{"formula": "wurtzite ZnS", "sg": "#186", "case": "at 16 GPa", "expt.": "ZnS (α, wurtzite, P63mc) at ambient pressure: electron mobility = 165 cm²/(V s) (in the basal plane)", "xc": "PBEsol on HSE06 bands with spin–orbit coupling", "remark": "doubtful", "electron mobility in the ab plane at 300 K [cm²/Vs]": 288.1}